DFT results

crystal; system; method; Ta–Cl bond length [Å]; minimum tantalum–oxygen bond length to an OH ligand [Å]; maximum Ta–O bond length to a hydroxide ligand [Å]; r(Ta–O_water) [Å]
aqueous [TaCl(OH)4(H2O)] complex; octahedral, singlet; B3LYP-D4/C-PCM with no outer waters; 2.531; 1.910; 1.939; 2.286